Computed values

RuGd<sub>3</sub>O<sub>7</sub> (Cmc2<sub>1</sub>) by DFT (r2SCAN) -> magnetic moment per atom 0.64 μ_B/atom
DyK<sub>3</sub>Si<sub>2</sub>O<sub>7</sub> (P6<sub>3</sub>/mcm) by DFT (r2SCAN) -> 298 K rms displacement ⟨u_c²⟩^(1/2) of potassium atoms 0.135 angstrom, rms displacement of K perpendicular to c at 298 K 0.118 angstrom, 298 K rms displacement ⟨u_c²⟩^(1/2) of dysprosium atoms 0.067 angstrom, rms displacement of Dy perpendicular to c at 298 K 0.065 angstrom, 298 K rms displacement ⟨u_c²⟩^(1/2) of silicon atoms 0.067 angstrom, rms displacement of Si perpendicular to c at 298 K 0.070 angstrom